Compound & Space group & Case & Method & Remark & Result \\
\hline
monoclinic Ca2Au9Sn & C2/m, monoclinic & Cd_Au (6-fold site), substituted fraction x = 1/27 & HSE06 & doubtful: the cells may differ in a second way, such as a distortion that only some of them made, so their differences needn't come from the stated change & electronic density of states near the Fermi level (within about 0.4 eV) 0.301 states/eV per atom \\
tetragonal Zr2TaAu2 & I4/mmm, tetragonal & - & HSE12 & - & electronic density of states near the Fermi level (within about 0.4 eV) 0.648 states/eV per atom \\
rhombohedral Hf2V3Co & R-3m, rhombohedral & - & r2SCAN & doubtful: the average over energy may be far from the value at the Fermi level itself, and can even change the other way & electronic density of states near the Fermi level (within about 0.4 eV) 0.892 states/eV per atom \\
hexagonal Ti4InGeN2 & P-6m2, hexagonal & - & optB88-vdW & - & electronic density of states near the Fermi level (within about 0.4 eV) 0.568 states/eV per atom \\
2H-TaS2 & P63/mmc & Te substituting for S, 1 in 16 & HSE06+D3(BJ) & doubtful: the cells may differ in a second way, such as a distortion that only some of them made, so their differences needn't come from the stated change & electronic density of states near the Fermi level (within about 0.4 eV) 0.414 states/eV per atom \\
cubic Ag7Al & Fm-3m, cubic & - & r2SCAN+rVV10 & doubtful & electronic density of states near the Fermi level (within about 0.4 eV) 0.229 states/eV per atom \\
tetragonal ZrIr2Ni & P4/mmm, tetragonal & Hf_Zr, 12.5% Hf doping & MS1 & - & electronic density of states near the Fermi level (within about 0.4 eV) 0.728 states/eV per atom \\
RhPt2B & Pmmn & neutral Rh vacancy, 32-atom cell & rev-vdW-DF2 & - & electronic density of states near the Fermi level (within about 0.4 eV) 0.688 states/eV per atom \\
triclinic Ag3Cu4 & P1, triclinic & - & PBEsol & - & electronic density of states near the Fermi level (within about 0.4 eV) 0.291 states/eV per atom \\
tetragonal LaVNiP2 & I-4m2, tetragonal & - & r2SCAN & - & electronic density of states near the Fermi level (within about 0.4 eV) 0.421 states/eV per atom; electron spin polarization in an energy window around EF 29.66 %; maximum site-projected spin moment 1.585 μB \\
hexagonal LaAg3Al2 & P6/mmm, hexagonal & Au_Ag, 11.1% Au doping & HSE12s & - & electronic density of states near the Fermi level (within about 0.4 eV) 0.471 states/eV per atom \\
trigonal CaYPd8B2 & P-31m, trigonal & V_Pd^× (12-fold site), supercell of 36 atoms & HSE06 & - & electronic density of states near the Fermi level (within about 0.4 eV) 0.233 states/eV per atom \\
trigonal SrInAlGe2 & P3m1, trigonal & Tl_Al, substituted fraction x = 1/9 & r2SCAN & - & electronic density of states near the Fermi level (within about 0.4 eV) 0.115 states/eV per atom \\
tetragonal Zr4GaC & P4/mcc, tetragonal & - & LDA & - & electronic density of states near the Fermi level (within about 0.4 eV) 0.886 states/eV per atom \\
hexagonal PtAu & P63/mmc, hexagonal & Au_Pt^×, supercell of 48 atoms & vdW-DF3-opt2 & - & electronic density of states near the Fermi level (within about 0.4 eV) 0.668 states/eV per atom \\
trigonal palladium monosulfide & P-3m1, trigonal & As_S, +2% biaxial strain in the (0001) plane, 1/18 doping & PBEsol & - & electronic density of states near the Fermi level (within about 0.4 eV) 0.573 states/eV per atom \\
trigonal Pd2AuSnSb & P3m1, trigonal & Pb_Sn, substituted fraction x = 1/6 & r2SCAN & - & electronic density of states near the Fermi level (within about 0.4 eV) 0.368 states/eV per atom \\
tetragonal Co2WSi2 & I4/mmm, tetragonal & Nb_W, substituted fraction x = 1/5 & HSE06 & doubtful: the average over energy may be far from the value at the Fermi level itself, and can even change the other way & electronic density of states near the Fermi level (within about 0.4 eV) 0.289 states/eV per atom \\
tetragonal Cu5SnAs & P4/mmm, tetragonal & V_As^×, supercell of 28 atoms & LDA & - & electronic density of states near the Fermi level (within about 0.4 eV) 0.288 states/eV per atom \\
cubic MgHfRhGa & F-43m, cubic & In_Ga, substituted fraction x = 1/8 & r2SCAN & - & electronic density of states near the Fermi level (within about 0.4 eV) 0.428 states/eV per atom \\
cubic YAl4Sn & F-43m, cubic & Y_Sn^×, supercell of 48 atoms & r2SCAN+SOC & - & electronic density of states near the Fermi level (within about 0.4 eV) 0.520 states/eV per atom \\
trigonal SnPt3SSe7 & P3m1, trigonal & V_Se^× (site 5 of 7), supercell of 48 atoms & r2SCAN+D3(BJ) & - & electronic density of states near the Fermi level (within about 0.4 eV) 0.194 states/eV per atom \\
triclinic TaW3S5Se3 & P1, triclinic & Se_S^× (site 2 of 5), supercell of 24 atoms & GFN1-xTB (tight binding) & - & electronic density of states near the Fermi level (within about 0.4 eV) 0.283 states/eV per atom \\
orthorhombic Ta3NbNi12 & Immm, orthorhombic & - & PBEsol & - & electronic density of states near the Fermi level (within about 0.4 eV) 0.459 states/eV per atom; excess enthalpy over a mechanical mixture of I4/mmm TaNi3 and I4/mmm NbNi3 0.052 meV/atom \\